1. Cu3O4Sn (C2/m, #12): r²SCAN+rVV10 average volume per atom 12.4 Å³ per atom
2. KNaTe4Ti2 (P2/c, #13): r²SCAN average volume per atom 28.8 Å³ per atom
3. Hf3N6W (R-3, #148): r²SCAN average volume per atom 12.2 Å³ per atom
4. MgSn2Sb2 (Cmc21): r²SCAN+rVV10 mass density 5.89 g cm⁻³, ΔE vs. competing phases 140 meV/atom, energy of cohesion 2.90 eV atom⁻¹, total DOS at the Fermi energy 0.21 per eV per atom
5. SiTe3 (R3, #146): r²SCAN+rVV10 magnetic moment 0.00 Bohr magnetons per atom
6. Co2TaZr(010) surface (Cmcm, #63): GGA-PBEsol electron work function 3.57 eV
7. Cr2Cu2Li2MgO8Zn (P2/m, #10): r²SCAN+U heat of formation -1.93 eV atom⁻¹
8. claudetite (As2O3) (P21/c), (010) surface: r²SCAN+rVV10 γ_surf 0.16 J/m2
9. Fe3Ir2O9Sc (P63/mcm, #193): r²SCAN largest site-resolved magnetic moment 3.57 μB, volume magnetization μ0M 0.00 T, energy of the lowest non-ferromagnetic order relative to the ferromagnetic state -294 meV per magnetic atom
10. Al2S6TaZn (P21/c, #14): r²SCAN+rVV10 calculated energy band gap 0.00 eV
11. Ge2Mo3 (C2/m, #12): r²SCAN mass density 9.51 g cm⁻³, ΔE vs. competing phases 83 meV/atom, energy of cohesion 5.00 eV atom⁻¹, total DOS at the Fermi energy 0.50 per eV per atom
12. FeMgMoO4 (Imma, #74): r²SCAN+U shear elastic modulus 70 GPa, E 185 GPa
13. Sr3RuO5 (P4/mbm): r²SCAN average volume per atom 14.6 Å³ per atom
14. BrCl6Sb (C2/m, #12): optB86b-vdW mass density 2.92 g cm⁻³, ΔE vs. competing phases 27 meV/atom
15. B3Co10Sn (Fm-3m, #225): r²SCAN largest site-resolved magnetic moment 1.59 μB, volume magnetization μ0M 0.93 T, abs(P(EF)) 67 %, energy of the lowest non-ferromagnetic order relative to the ferromagnetic state 45 meV per magnetic atom
16. B2 AuZn(221) surface: r²SCAN γ_surf 0.94 J/m2
17. F15Fe2Mn2Os (Cc, #9): r²SCAN+U (remark: the magnetic order is undecided) magnetic moment 0.00 Bohr magnetons per atom
18. MgN3SmSr2 (P21, #4): r²SCAN (remark: 4f moments left out) magnetic moment 0.00 Bohr magnetons per atom
19. AgMoO5Sc (C2/c, #15): r²SCAN mass density 4.72 g cm⁻³, ΔE vs. competing phases 86 meV/atom, energy of cohesion 5.58 eV atom⁻¹
20. VWB2 (I41md): r²SCAN heat of formation -0.70 eV atom⁻¹
21. Rh2SeSi2 (P21, #4): r²SCAN+rVV10 average volume per atom 15.7 Å³ per atom
22. As3Cr2In (Immm, #71): r²SCAN+rVV10 mass density 6.48 g cm⁻³, ΔE vs. competing phases 228 meV/atom, energy of cohesion 3.39 eV atom⁻¹, total DOS at the Fermi energy 0.34 per eV per atom
23. Bi2Mg8Te5 (C2), light: 520, lifetime: 1, gap: HSE06, bands: semilocal: a photovoltaic cell's simulation (drift-diffusion, with HSE06's gap and AMSET on r²SCAN's bands) laser power converter efficiency at a wavelength of 520 nm 49.0 %, open-circuit voltage (VOC) at a laser wavelength of 520 nm 1.46 V, short-circuit current per unit incident power under 520 nm laser illumination 406 mA/W, fill factor (FF) under a 520 nm laser 83 %
24. Ruddlesden–Popper O7Sr3Ti2: the RPA on formation and cohesion (on r²SCAN's orbitals) (remark: from hcp Ti) RPA formation energy -3.36 eV atom⁻¹
25. NiTiSiO5 (P1): r²SCAN+U mass density 4.29 g cm⁻³, ΔE vs. competing phases 37 meV/atom
26. indium hydroxide (R-3, #148): HSE calculated minimum direct energy gap 4.81 eV, calculated E_gap with SO coupling 4.68 eV; vs lab value: In(OH)3 (Im-3): band gap 5.17 eV, band gap 5.15 eV
27. SrScRhS4 (P-1): r²SCAN magnetic moment 0.00 Bohr magnetons per atom
28. O6SbSn2 (P21/c, #14): r²SCAN+rVV10 average volume per atom 12.3 Å³ per atom
29. AuSeTa (P-3, #147): r²SCAN+rVV10 mass density 13.69 g cm⁻³, ΔE vs. competing phases 206 meV/atom, energy of cohesion 5.27 eV atom⁻¹, total DOS at the Fermi energy 0.42 per eV per atom
30. Co8B (Fm-3m), (211) surface: r²SCAN electron work function 4.67 eV
31. GaMg3N3 (Cc, #9): r²SCAN heat of formation -0.68 eV atom⁻¹
32. GeNi9 (P4/mmm, #123): r²SCAN (remark: the magnetic order is undecided) magnetic moment 0.00 Bohr magnetons per atom